Computed values

[HSE06-D3(BJ)//r2SCAN+rVV10] amorphous-phase AlOF, reaction Al(Me2amd)2* + F* → Al vacancy + AlF(Me2amd)2(g) (Me2amd = N,N'-dimethylacetamidinate) at a top Al atom (originally bonded to 4 F and 2 O), in a rebuilt form of the surface, 1.39 nm² cell (remark: not checked against measurements; a state may be metastable; one site of one small amorphous model): desorption energy of the etch product = 4.41 eV
[r2SCAN+rVV10] amorphous Al2O3 with 7.2 F per nm², reaction Al(PMe3)* + 3 F* → Al vacancy + AlF3(PMe3)(g) at a top Al atom (originally bonded to 2 O and 2 F), 1.11 nm² cell (remark: not checked against measurements; one patch of a glass that a learned potential made; the surface is metastable, as it has a lower form): desorption energy of the etch product = 3.31 eV
[RPBE//r2SCAN+rVV10] InF3(01-12), reaction In(Me2amd)3* → In vacancy + In(Me2amd)3(g) (Me2amd = N,N'-dimethylacetamidinate) at a top In atom (originally bonded to 6 F), 1.17 nm² cell (remark: not checked against measurements; a state may be metastable; crowded by its periodic images): desorption energy of the etch product = 0.42 eV
[HSE06-D3(BJ)//r2SCAN+rVV10] amorphous-phase AlF3, reaction Al(C2H5)2* + F* → Al vacancy + AlF(C2H5)2(g) at a top Al atom (originally bonded to 5 F), 1.39 nm² cell (remark: not checked against measurements; a state may be metastable; one site of one small amorphous model): desorption energy of the etch product = 2.94 eV
[RPBE//r2SCAN+rVV10] chlorinated monoclinic HfO2(-111), with 9.2 Cl per nm², reaction Hf(HCOO)4* → Hf vacancy + Hf(HCOO)4(g) at a top Hf atom (originally bonded to 4 O and 3 Cl), 1.31 nm² cell (remark: not checked against measurements; includes the strain of a crowded layer; may include a rearrangement of the surface): desorption energy of the etch product = 0.82 eV
[ωB97M-V//r2SCAN+rVV10] amorphous-phase HfF4, reaction Hf(PMe3)2* + 4 F* → Hf vacancy + HfF4(PMe3)2(g) at a top Hf atom (originally bonded to 6 F), 1.39 nm² cell (remark: not checked against measurements; a state may be metastable; one site of one small amorphous model): desorption energy of the etch product = 3.43 eV
[ωB97M-V//r2SCAN+rVV10] (001) facet of SnF4, reaction Sn(NH3)* + 4 F* → Sn vacancy + SnF4(NH3)(g) at a top Sn atom (originally bonded to 6 F), 1.65 nm² cell (remark: not checked against measurements): desorption energy of the etch product = 4.44 eV
[RPBE//r2SCAN+rVV10] (10-14) facet of NiCl2, reaction Ni(Me2amd)* + Cl* → Ni vacancy + NiCl(Me2amd)(g) (Me2amd = N,N'-dimethylacetamidinate) at a top Ni atom (originally bonded to 5 Cl), 1.44 nm² cell (remark: not checked against measurements): desorption energy of the etch product = 0.96 eV
[RPBE//r2SCAN+rVV10] β-ZrF4(100), reaction Zr(acac)2* + 2 F* → Zr vacancy + ZrF2(acac)2(g) at a top Zr atom (originally bonded to 6 F), 1.54 nm² cell (remark: not checked against measurements; crowded by its periodic images): desorption energy of the etch product = -0.30 eV
[ωB97M-V//r2SCAN+rVV10] clean In2O3(111) surface of the bixbyite phase, reaction InCl3(NH3)2* + 3 H* (on O) → In vacancy holding 3 H + InCl3(NH3)2(g) at a top In atom (originally bonded to 5 O), 1.78 nm² cell (remark: not checked against measurements): desorption energy of the etch product = 3.29 eV
[ωB97M-V//r2SCAN+rVV10] (0001) facet of LaF3, reaction LaBr3* → La vacancy + LaBr3(g) at a top La atom (originally bonded to 9 F), 1.33 nm² cell (remark: not checked against measurements): desorption energy of the etch product = 7.27 eV
[rev-vdW-DF2//r2SCAN+rVV10] amorphous-phase GaF3, reaction Ga(hfac)2* + F* → Ga vacancy + GaF(hfac)2(g) at a top Ga atom (originally bonded to 5 F), 1.39 nm² cell (remark: not checked against measurements; crowded by its periodic images; one site of one small amorphous model): desorption energy of the etch product = 1.95 eV